Calculations on Cu₂In₂Li₃Zn [I4̄m2, no. 119] with DFT (r2SCAN) yield an enthalpy of formation of -0.2 eV per atom.

Calculations on Bi₃CsF₁₂Na₂ [P3, no. 143] with DFT-PBE yield an enthalpy of formation of -2.5 eV per atom.

With r2SCAN+D4, we obtain for Br₂Cl₅P₂ [R3, no. 146] an enthalpy of formation of -0.7 eV per atom.

Calculations on Ca₄Li₃Zn₅ [P6̄m2, no. 187] with DFT-PBE yield an enthalpy of formation of -0.2 eV per atom.

With PBE+U, we obtain for F₆LiMn₂ [Pc, no. 7] an enthalpy of formation of -3.0 eV per atom.

With DFT (r2SCAN), we obtain for Mn3Sb2Te [Cmcm] an enthalpy of formation of -0.3 eV per atom.

Calculations on As₄H₆N₂S₄ [C2, no. 5] with r2SCAN+D4 yield an enthalpy of formation of -0.2 eV per atom.

Calculations on Lu4NbTl3 [I4/mcm] with DFT (r2SCAN) yield an enthalpy of formation of -0.2 eV per atom.